DFT results

At the r2SCAN meta-GGA level, Zr2As2TeS (space group Imm2, no. 44) shows a resistivity times mean free path along worst axis of 518 ×10⁻¹⁶ Ω m².

At the r2SCAN meta-GGA level, In4AuSr5 (space group P4/mmm, no. 123) shows a resistivity times mean free path along worst axis of 20.5 ×10⁻¹⁶ Ω m².

According to r2SCAN meta-GGA, Ga3Cu (space group P4/mmm, no. 123) has a resistivity times mean free path along worst axis of 10.3 ×10⁻¹⁶ Ω m².

According to r²SCAN+rVV10, InFeO (space group P4/mmm, no. 123) has a resistivity times mean free path along worst axis of 77.7 ×10⁻¹⁶ Ω m².

According to r2SCAN meta-GGA, Ga3Pd2La (space group P6/mmm, no. 191) has a resistivity times mean free path along worst axis of 17.4 ×10⁻¹⁶ Ω m².

According to r2SCAN meta-GGA, TiHf3C4 (space group Cmmm, no. 65) has a resistivity times mean free path along worst axis of 32.1 ×10⁻¹⁶ Ω m².

According to r2SCAN meta-GGA, Ag4OF2 (space group C2/m) has a resistivity times mean free path along worst axis of 589 ×10⁻¹⁶ Ω m².

At the r2SCAN meta-GGA level, Mg2CuAu3 (space group Cmmm) shows a resistivity times mean free path along worst axis of 10.9 ×10⁻¹⁶ Ω m².